DFT results

C$_{14}$H$_{16}$Cu$_{2}$N$_{8}$S$_{4}$ (space group P$\bar{1}$), at 1 GPa
functional: MN15
largest spin moment on one atom: 0.497 μB